{"compound": "individual manganese atom adsorbed on the (111) surface of rhodium under an equibiaxial compressive strain of 3%", "method": "transition-state theory on r²SCAN+rVV10 with PBEsol's prefactor", "remark": "not checked against measurements; the slab's magnetism may be an artefact; only a scale, as the barrier is under 3 kT", "hopping rate per path in the easiest direction at 100 °C [s⁻¹]": 1.1e+11, "hopping rate per path in the easiest direction at 250 °C [s⁻¹]": 2.5e+11, "hopping rate per path in the easiest direction at 400 °C [s⁻¹]": 4e+11}
{"compound": "Na adatom on Pt(100)", "method": "transition-state theory on r²SCAN+rVV10", "remark": "this method missed its lab check on barriers", "hopping rate per path in the easiest direction at 25 °C [s⁻¹]": 3e+09, "hopping rate per path in the easiest direction at 100 °C [s⁻¹]": 1.2e+10, "hopping rate per path in the easiest direction at 250 °C [s⁻¹]": 5.4e+10}
{"compound": "a single V adatom on Mo(100)", "method": "transition-state theory on r²SCAN+rVV10 with PBEsol's prefactor", "remark": "this method missed its lab check on barriers; the slab's magnetism may be an artefact", "hopping rate per path in the easiest direction at 25 °C [s⁻¹]": 0.014, "hopping rate per path in the easiest direction at 100 °C [s⁻¹]": 12, "hopping rate per path in the easiest direction at 250 °C [s⁻¹]": 25000, "hopping rate per path in the easiest direction at 400 °C [s⁻¹]": 1.8e+06}